When the (100) surface of HfGa (Pbcm) is calculated with RPBE (remark: on (100), C nearest to Ga, O to Hf), the barrier to splitting gaseous CO2 in RPBE is 0.049 eV.
We ran RPBE on L12 Cu3Al(111) surface (remark: on (111), C next to Cu, O to Al and Cu) and found that its barrier to splitting gaseous CO2 in RPBE is 1 eV, its energy of CO2's fragments side by side in RPBE is 0.31 eV and its transition-state energy for splitting CO2 in RPBE is 1.00 eV.
When rocksalt lead polonide(110) surface is calculated with RPBE (remark: on (110), C nearest to Pb, O to Pb and Po), the barrier to splitting gaseous CO2 in RPBE is 3.106 eV, the energy of CO2's fragments side by side in RPBE is 2.48 eV and the transition-state energy for splitting CO2 in RPBE is 3.11 eV.
When Co5Ni4(301) surface (I4/mmm) is calculated with RPBE (remark: on (301), C next to Ni, O to Co), the barrier to splitting gaseous CO2 in RPBE is 0.775 eV and the transition-state energy for splitting CO2 in RPBE is 0.77 eV.
We ran RPBE on the (110) surface of In7AlSb8 (F-43m) (remark: on the In3AlSb4 side of (110), nearest to Al) and found that its barrier to splitting gaseous CO2 in RPBE is 1.98 eV.
We ran RPBE on the (11-20) surface of LiCu2Sn (P63/mmc) (remark: on (11−20), nearest to Cu and Li) and found that its barrier to splitting gaseous CO2 in RPBE is 0.69 eV, its barrier to splitting adsorbed CO2 in RPBE is 0.94 eV, its transition-state energy for splitting CO2 in RPBE is 0.69 eV and its energy of CO2's fragments side by side in RPBE is 0.10 eV.
When CuSbAs2(112) surface (I-42d) is calculated with RPBE (remark: on the As side of (112), next to As), the barrier to splitting gaseous CO2 in RPBE is 1.997 eV, the energy of CO2's fragments side by side in RPBE is 1.59 eV and the transition-state energy for splitting CO2 in RPBE is 2.00 eV.
We ran RPBE on γ′-trinickel aluminide(111) surface (Pm-3m) (remark: on (111), C next to Ni, O to Al and Ni) and found that its barrier to splitting gaseous CO2 in RPBE is 0.701 eV, its energy of CO2's fragments side by side in RPBE is -0.36 eV and its transition-state energy for splitting CO2 in RPBE is 0.70 eV.
When CuGeAsTe(010) surface (Pmn21) is calculated with RPBE (remark: on (010), C next to Cu, O to Te), the barrier to splitting gaseous CO2 in RPBE is 2.823 eV, the transition-state energy for splitting CO2 in RPBE is 2.82 eV and the energy of CO2's fragments side by side in RPBE is 2.57 eV.
When Cd2PbAs4(001) surface (Pnma) is calculated with RPBE (remark: on (001), C next to Cd, O to As), the barrier to splitting gaseous CO2 in RPBE is 2.212 eV and the transition-state energy for splitting CO2 in RPBE is 2.21 eV.
We ran RPBE on the (11-20) surface of CuGeAsSe (R3m) (remark: on (11−20), C next to Ge, O to As) and found that its barrier to splitting gaseous CO2 in RPBE is 2.052 eV, its transition-state energy for splitting CO2 in RPBE is 2.05 eV and its energy of CO2's fragments side by side in RPBE is 1.99 eV.
We ran RPBE on the (001) surface of KSn3As3 (Pnma) (remark: on (001), C next to K, O to K and Sn) and found that its barrier to splitting gaseous CO2 in RPBE is 1.181 eV, its barrier to splitting adsorbed CO2 in RPBE is 1.32 eV and its transition-state energy for splitting CO2 in RPBE is 1.18 eV.